Simulation summary

MnWCoNi (Fmmm), -0.75% biaxial strain in the (001) plane; DFT (LDA); cell parameter a: 4.904 Å; b-axis lattice constant: 7.284 Å; lattice parameter c: 9.951 Å; ρ$_{calc}$: 13.32 g/cm^3; ⟨d$_{NN}$⟩: 2.411 Å; shortest W nearest-neighbour distance: 2.451 Å
EuIr$_{4}$P$_{4}$ (P4$_{2}$/nmc); PBE+U; cell parameter a: 6.166 Å; lattice parameter c: 7.648 Å
Mn2FeCo (P4mm), +0.75% biaxial strain in the (110) plane; DFT-PBE; cell parameter a: 2.818 Å; lattice parameter c: 5.822 Å; ρ$_{calc}$: 8.070 g/cm^3; ⟨d$_{NN}$⟩: 2.439 Å; shortest Mn nearest-neighbour distance: 2.446 Å; longest Mn bond length in the first coordination shell: 2.508 Å
WMo$_{2}$N$_{3}$ (P$\bar{3}$m1); DFT-PBEsol; cell parameter a: 2.830 Å; lattice parameter c: 17.05 Å; ρ$_{calc}$: 11.73 g/cm^3; ⟨d$_{NN}$⟩: 2.161 Å
Ba2TiTaO6 (P4/mmm); DFT-PBEsol; cell parameter a: 4.033 Å; lattice parameter c: 8.074 Å; ρ$_{calc}$: 7.581 g/cm^3; ⟨d$_{NN}$⟩: 2.165 Å; shortest Ta nearest-neighbour distance: 2.002 Å; longest Ta bond length in the first coordination shell: 2.016 Å
Co$_{3}$Ni$_{2}$Si$_{10}$ (Immm), -1% biaxial strain in the (100) plane; DFT-PBE; cell parameter a: 3.823 Å; b-axis lattice constant: 5.327 Å; lattice parameter c: 18.85 Å; ρ$_{calc}$: 4.976 g/cm^3; ⟨d$_{NN}$⟩: 2.291 Å; shortest Si nearest-neighbour distance: 2.270 Å
ordered Sn$_{0.25}$Si$_{0.75}$ (Fmm2), +0.75% biaxial strain in the (010) plane; DFT-PBEsol; cell parameter a: 4.052 Å; b-axis lattice constant: 9.548 Å; lattice parameter c: 10.24 Å; ρ$_{calc}$: 3.405 g/cm^3; ⟨d$_{NN}$⟩: 2.422 Å; shortest Sn nearest-neighbour distance: 2.559 Å
ordered Hf$_{0.25}$Zr$_{0.75}$O$_{2}$ (P$\bar{4}$m2), -1.6% uniaxial strain along [001]; DFT-PBE; cell parameter a: 3.615 Å; lattice parameter c: 10.34 Å; ρ$_{calc}$: 7.125 g/cm^3; ⟨d$_{NN}$⟩: 2.080 Å; shortest Hf nearest-neighbour distance: 2.081 Å; longest Hf bond length in the first coordination shell: 2.081 Å